crystal, symmetry, system, theory, remark, result
Zn4SeS3, P-43m, "interstitial Ag, an ordered alloy", DD-RSH-CAM, -, "distance from the Ag atom to its nearest neighbour, Zn (charge +1) 2.61 Å; distance from the Ag atom to its nearest neighbour, Se (charge -1) 2.51 Å"
amorphous SiO₂ with a free OH coverage of 1.4 per nm², -, "ligand transfer O* + COF2 → O-COF* + F*, which hands F to a top Si atom (originally bonded to 4 O), 1.45 nm² cell", rev-vdW-DF2//r2SCAN+rVV10, "not checked against measurements; one patch of a glass that a learned potential made; the site is in a strained three-membered ring; the surface is metastable, as it has a lower form", adsorption energy before reaction (negative if bound) -0.30 eV; reaction energy (from the separated reactants to the product) -1.98 eV
Mg diffusion along the coincidence interface between Cu (111) and the O-terminated (0001) face of α-quartz SiO₂, -, "matched at 4:1 surface cells, rotated by 0°, SiO2 strained by 2.8% and 2.8%", DFT-r2SCAN, this method missed its lab check; an idealized interface; the defect probably lies lower away from the interface, segregation energy from its most stable site in bulk Cu (negative if bound) -3.14 eV
monoclinic zirconium oxide, -, "pair made of a Cl substitutional on O and a F substitutional on O, charge -1, spin 1/2, on the O site with 3 Zr at a mean 2.09 Å and the O site with 3 Zr at a mean 2.09 Å, about C1 symmetry, nucleus: Zr with 7 O at 2.06 to 2.26 Å, 3.19 Å from the atom with the most spin", r2SCAN on HSE06 geometries, "hardly checked against measurements for such a metal; this charge is never the stable one; much of the isotropic part may be the PAW potential's error; the isotropic part is numerically unsure by about 3 MHz; the orbital term is left out, and may be large; the isotropic part lacks core polarization; in a test radical the isotropic part was over 25% off the all-electron value", isotropic ⁹¹Zr hyperfine coupling a 22.6 MHz